Simulation summary

vdW-DF-cx predicts that W3MoTe8 [P-6m2] has an electron effective mass of 0.46 electron masses.
DFT (r2SCAN) predicts that trigonal InGaPSb [P3m1] (on the lattice of InGaAsSb) has a density of states within about 0.2 eV of the Fermi level of 0.124 states/eV per atom.
DFT (PBE) gives rhombohedral Sm2Mn17C3 [R-3m] a formation energy of -0.07 eV per atom.
DFT (PBE) gives a 2D sheet of WSSe (+1% biaxial strain in its plane) a calculated smallest direct gap of 1.516 eV.